First-principles data

With scalar-relativistic PBE0, we obtain for a free pair of neutral tin and barium atoms (lowest potential curve found, separated-atom asymptote set to zero) (remark: not checked against measurements) an interaction energy (2.4 Å apart) of 0.580 eV, an interaction energy (2.6 Å apart) of -0.508 eV and an interaction energy (2.8 Å apart) of -1.112 eV. Calculations on hexafluoroacetylacetone (enol) adsorbed on α-cristobalite SiO2(101) with 2.4 OSiMe3 and 2.4 OH per nm² (molecularly adsorbed at 0.61 per nm²) with r²SCAN+rVV10 (remark: distant slab atoms move, so it may depend on the cell's size; one of several forms of this termination; at best metastable, as a reacted form is lower in r2SCAN+rVV10) yield a net Bader charge on the adsorbate of -0.05 e and a vacuum level shift on adsorption of 0.02 eV. Calculations on the gas-phase dissociation WO2(OH)(OtBu) → WO(OH)(OtBu) + O with ωB97M-V//ωB97X-D3(BJ) (remark: not checked against measurements) yield a bond dissociation energy at 0 K of 6.80 eV. With DD-r²SCAN, we obtain for a Mn-for-Zn substitution in wurtzite ZnO (most stable configuration of each charge state) (remark: not checked against measurements) a relaxation volume (charge 0) of 3.1 Å³, a slope of the formation energy with tensile biaxial strain in the (001) plane (charge 0) of -33 meV/% and a slope of the formation energy with tensile strain under uniaxial stress along [100] (charge 0) of -9 meV/%.